formula & theory & remark & thermochemical threshold energy at 0 K [eV] \\
\hline
gas-phase dissociative ionization e⁻ + GaH(OiPr) → Ga(OiPr)⁺ + H + 2 e⁻ & PBE0-D3(BJ)//ωB97X-D3(BJ) & not checked against measurements & 9.69 \\
gas-phase dissociative electron attachment e⁻ + Ru(CO)(NH3) → Ru(NH3)⁻ (as loosely held pieces) + CO & CCSD(T)//ωB97X-D3(BJ) & not checked against measurements & 1.96 \\
reaction MoSCl(g) + e⁻ → MoCl⁻(g) + S(g) & r²SCAN-D4//ωB97X-D3(BJ) & not checked against measurements; a ground state's spin is unsure & 3.35 \\
dissociative electron attachment to gas-phase GeH$_{3}$(OH) yielding H⁻ and GeH$_{2}$(OH) & ωB97M-V//ωB97X-D3(BJ) & not checked against measurements & 2.71 \\
gas-phase dissociative ionization e⁻ + ZnEt2(AsH3) → ZnEt2⁺ + AsH3 + 2 e⁻ & B2GP-PLYP-D3(BJ)//ωB97X-D3(BJ) & not checked against measurements & 8.22 \\
the gas-phase dissociative ionization e⁻ + Mo(CO)(N2) → Mo(CO) + N2⁺ + 2 e⁻ & B2GP-PLYP-D3(BJ)//ωB97X-D3(BJ) & not checked against measurements; a ground state's spin is unsure & 16.40 \\
dissociative electron attachment to gas-phase SiF$_{2}$Br yielding Br⁻ and SiF$_{2}$ & B2GP-PLYP-D3(BJ)//ωB97X-D3(BJ) & not checked against measurements & -1.30 \\
gas-phase dissociative electron attachment e⁻ + Mo(NtBu)H → Mo(NtBu)⁻ + H & r²SCAN-D4//ωB97X-D3(BJ) & not checked against measurements & 2.35 \\